* amorphous In-Ga-Zn oxide (In:Ga:Zn = 1:2:1), O atom (bonded to 1 In and 2 Ga; 2.61 Å from the defect) at an O vacancy with one H 3.9 Å away (charge -1; as H on metal; the missing O was bonded to 1 In, 2 Ga and 1 Zn; the metals nearest to the vacant site are Ga at 1.8 Å, In at 2.0 Å, In at 2.2 Å, Zn at 2.5 Å and In at 3.2 Å): DFT (r2SCAN) (remark: not checked against measurements; a learned potential made the glass; the structure isn't a minimum in HSE06; metals trap two of the electrons, and in HSE06 such forms are almost never as stable as charge +1; without the cell's charged background, about 0.2 eV higher per unit of positive charge; with the core hole its sign may differ) initial-state O 1s core-level shift (CLS) from the mean O binding energy in the defect-free film -0.20 eV, initial-state contribution to the O 1s binding energy shift, referenced to the same atom with no defect present -0.01 eV
* initially bare α-Al2O3(1-102), after replacing 8.2 O per nm² by S, reaction O(surface) + H2S(g) → S(surface) + H2O(g), 1.22 nm² cell: RPA@PBEsol//r2SCAN+rVV10 (remark: not checked against measurements; a rebuilt layer, which a real surface needn't reach) mean ΔE_rxn from zero up to this coverage 0.80 eV
* the reaction Ru(C2H5)Cp(CO)2* → Ru(CH3CH)Cp(CO)2* + H* on Ru(10-15) precovered with 8.9 CO per nm², 1.69 nm² cell: harmonic transition-state theory on optB88-vdW//rev-vdW-DF2 (remark: the same calculation in rev-vdW-DF2 missed its lab check on clean surfaces' barriers; any barrier to entering the layer is left out; may be too fast, as any rise to the separated fragments isn't counted) log10(reaction probability per collision from the gas) at 300 °C, site blocking by the layer ignored 0.0
* amorphous indium gallium oxide with an atomic In:Ga ratio of 1:2, O atom (neighbours Ga at 1.77 Å (which has 4 O), In at 2.13 Å (4 O), In at 2.14 Å (6 O); 2.95 Å from the defect) at an O vacancy (charge 0; the missing O was bonded to 3 Ga; nearest metals Ga at 1.5 Å, In at 2.2 Å, Ga at 2.8 Å, Ga at 2.9 Å and Ga at 3.4 Å): LAK ΔSCF on r2SCAN geometries (remark: not checked against measurements; a learned potential made the glass) ΔE_B(O 1s) with respect to the pristine-film O average -0.89 eV
* interstitial Ru in amorphous Ta4N5, relaxed from the largest voids, mean over sites: DFT (r2SCAN) (remark: this method missed its lab check; a learned potential made the glass; an estimate, as the glass settled further at some sites; the glass settled further at some sites; single hops understate the barrier to diffusion) E_sol at the saddle point of the easiest hop, referenced to bulk Ru 2.09 eV
* a shorted capacitor of monoclinic (P21/c) HfO2 (001) between O-ended IrO2(100) electrodes, 8 cation planes thick, clamped to the polar phase's lattice, twofold axis a along the polar phase's long axis, rutile IrO2 strained to fit the film, abrupt single-domain model: PBEsol on r2SCAN+rVV10 geometries (remark: the same calculation in HSE06 missed its lab check; the electrode is strained by up to 5.1%; an electrode reconstructed) conduction band offset from the electrode Fermi level, mean of both interfaces 2.25 eV, hole barrier height averaged over both interfaces 1.79 eV
* (CH3)3CNH2 on the hfac-covered Rh(111) surface (1.3 hfac nm⁻²), 1.57 nm² cell, hfac: hexafluoroacetylacetonate: rev-vdW-DF2 (remark: this method missed its lab check on clean surfaces) adsorption energy E_ads (negative = bound) -1.86 eV
* N_O + H near the interface of amorphous Al2O3 on amorphous InGaZnO4, 0.2 Å into the amorphous InGaZnO4 from interface 1: hybrid DFT (HSE06) (remark: one site in one model) total spin magnetization in charge state 0 0.00 μ_B
* interstitial Sn in amorphous LaAlO3, charge +3, Fermi level at mid-gap, mean over cells' lowest sites: r2SCAN+rVV10 on r2SCAN geometries (remark: not checked against measurements; a learned potential made the glass) E_sol vs. bulk Sn 1.50 eV, E_sol vs. isolated Sn atom -1.89 eV
* Pca2₁ HfO2 with 6.25% Lu on cation sites, compensated by vacancies on 1.56% of O sites, (001) film at -2% biaxial strain, one quasi-random Hf30Lu2O63 cell, uniform polarization reversal with oxygen crossing the cation planes, through Pbcm: DFT (LDA) (remark: the same calculation in r2SCAN+rVV10 missed its lab check; real films switch at far lower fields) forward-switching intrinsic E_c, from the steepest gradient of the energy–polarization path 22.1 MV/cm, ideal coercive field from the steepest point of the switching energy profile, backward 21.4 MV/cm
* gallium(III) nitride (GaN), complex formed by substitutional manganese on the gallium site and substitutional aluminum on the gallium site, charge 0, spin 2, about Cs symmetry, nucleus: Ga with 4 N at 1.92 to 1.95 Å, 3.22 Å from the atom with the most spin, mean of 2 alike: PBEsol on HSE06 geometries (remark: the isotropic part lacks core polarization) A_iso(⁶⁹Ga) 18.8 MHz, b(⁶⁹Ga) (axial hf term, A∥ = a + 2b) 1.10 MHz
* tetragonal SrTiO3 (I4/mcm), Os on Ti's site, net spin 2 μB at charge 0 and 1 μB at charge -1: DD-r2SCAN + one-dimensional multiphonon theory with HSE06 coupling (remark: the carrier changes its orbital on the way; depends on the cell's size; may include a distortion of the host itself; such values missed their lab check badly, and real capture can be far faster) electron-capture cross section of the 0 charge state at 300 K, direct multiphonon process 9e-15 cm²
* SiO2 on Si0.75Ge0.25(110) strained to Si, O atom (bonded to 2 Si at 1.60 Å with an angle of 122°; 4.0 Å from the defect's centre; 2.6 Å into the amorphous SiO2 from the interface) at a Si dangling bond (backed by three Si, a centre of the Pb family) with N in place of the Si (charge 0; 1.2 Å into the Si0.75Ge0.25 from the interface) in a stack: r2SCAN ΔSCF on HSE06 geometries (remark: atoms' shifts narrowly missed their lab check; one small model of the interface) O 1s core-level shift relative to the same atom in the defect-free structure -0.12 eV
* cubic La2O3 (Ia-3), W on La's site, on the 24d site with 6 O neighbours at a mean 2.45 Å, with the pure elements as reservoirs: hybrid DFT (HSE06) (remark: a hybrid suits this metal reservoir poorly; not checked against measurements) defect formation energy at the valence band maximum (q = -1) 11.18 eV, defect formation energy at the valence band maximum (q = -2) 15.94 eV
* a regular Al-O bond near the interface of Al2O3 on GaN(0001), 1.1 Å into the amorphous Al2O3 from interface 2, the N face, (000-1), of GaN against Al2O3, total charge 0, reaction: Al-O + H2 → Al-H + H-O: DFT (r2SCAN) (remark: one path at one site in one model; not checked against measurements) activation barrier in the forward direction 1.75 eV, reverse energy barrier 0.32 eV, reaction energy, ΔE 1.43 eV
* pristine bixbyite-type Y2O3(111), surface O atom (bonded to H and 3 Y; 0.2 Å above the adsorbate-free surface's top heavy atom) beside reacted HCl (split into Cl (on Y) and H (on O)), coverage 0.52 per nm²: r2SCAN ΔSCF on r2SCAN+rVV10 geometries (remark: its lab check passed, but had no case like this; other products may be lower) BE(O 1s) relative to E_vac of the surface prior to adsorption (single-line experimental calibration) 536.46 eV, O 1s CLS relative to the substrate component 2.65 eV, initial-state component of the O 1s binding energy shift with respect to the substrate line 1.26 eV, core-hole screening contribution to the O 1s BE shift relative to the substrate signal 1.39 eV